1. Fe2CoB2 (Cmmm): r2SCAN theoretical density 7.18 g/cm^3, decomposition energy ΔEd (compound minus competing phases) 81 meV/atom, E_coh per atom 5.47 eV/atom, DOS at the Fermi level 0.62 per eV per atom
2. Si6 Y5 (No. 65): r2SCAN theoretical density 4.41 g/cm^3, decomposition energy ΔEd (compound minus competing phases) 1 meV/atom, E_coh per atom 5.25 eV/atom, DOS at the Fermi level 0.38 per eV per atom
3. Ga2 Mg2 S3 Te2 (No. 164): r2SCAN+rVV10 theoretical density 4.17 g/cm^3, decomposition energy ΔEd (compound minus competing phases) 23 meV/atom, E_coh per atom 3.68 eV/atom
4. La2YNi (Pnma): r2SCAN theoretical density 6.00 g/cm^3, E_coh per atom 4.32 eV/atom, DOS at the Fermi level 1.12 per eV per atom